formula; space group; theory; no(589 nm); n (E ∥ c, λ = 589 nm)
Rb4PuO5; I4; r²SCAN shifted to the HSE06 gap; 1.86; 1.77